{"compound": "amorphous HfO2 bearing 6.7 fluorine atoms per square nanometer", "system": "reaction [C6H6N]H* + Ru(EtCp)2 → [C6H6N]Ru(EtCp)* + EtCpH (Ru(EtCp)2 = bis(ethylcyclopentadienyl)ruthenium) at a full inhibitor layer of aniline (bound by aniline → aniline*; 3.3 per nm²), less one molecule per cell,, in-plane cell area 1.19 nm²", "method": "r2SCAN+rVV10", "remark": "an unconfirmed saddle; one patch of a glass that a learned potential made; other bonds change too; the slab has a lower form", "interatomic distance between the reacting hydrogen and carbon atoms at the transition state [Å]": 1.36, "interatomic distance between the reacting ruthenium and nitrogen atoms at the transition state [Å]": 2.15, "interatomic distance between the reacting nitrogen and hydrogen atoms at the transition state [Å]": 1.35, "shortest reacting Ru–C distance at the TS (of 5) [Å]": 2.12, "rTS(Ru–C), longest of 5 reacting contacts [Å]": 2.94}
{"compound": "Si(100)-2×1 fully covered by H–Si–Si–OH dimers with the same orientation along the row", "system": "reaction Si-H* + Ru(tmm)(CO)3 → Si-Ru(CO)3(tmm·H)* (Ru(tmm)(CO)3 = tricarbonyl(trimethylenemethane)ruthenium) at a full inhibitor layer of (dimethylamino)trimethylsilane (bound by SiMe3(NMe2) + H* → SiC3H9* + C2H7N; 3.4 per nm²), less one molecule per cell,, in-plane cell area 1.18 nm²", "method": "r2SCAN+rVV10", "interatomic distance between the reacting hydrogen and carbon atoms at the transition state [Å]": 1.24, "interatomic distance between the reacting ruthenium and silicon atoms at the transition state [Å]": 4.56, "interatomic distance between the reacting silicon and hydrogen atoms at the transition state [Å]": 2.10, "interatomic distance between the reacting ruthenium and carbon atoms at the transition state [Å]": 2.75}
{"compound": "methylated amorphous SiO2 (a model of SiOCH), with 2.8 Si-CH3 and 1.4 OH per nm²", "system": "reaction O-H* + CoCp(CO)2 → O-Co(CO)2* + CpH (CoCp(CO)2 = dicarbonyl(cyclopentadienyl)cobalt) at a full inhibitor layer of acetic acid (bound by AcOH + OH* → C2H3O2* + H2O; 0.7 per nm²), 1.45 nm² cell", "method": "r2SCAN+rVV10", "remark": "one patch of a glass that a learned potential made; the slab may have a lower form", "interatomic distance between the reacting hydrogen and carbon atoms at the transition state [Å]": 1.32, "interatomic distance between the reacting cobalt and oxygen atoms at the transition state [Å]": 2.01, "interatomic distance between the reacting oxygen and hydrogen atoms at the transition state [Å]": 1.31, "shortest reacting Co–C distance at the TS (of 5) [Å]": 1.99, "rTS(Co–C), longest of 5 reacting contacts [Å]": 2.73}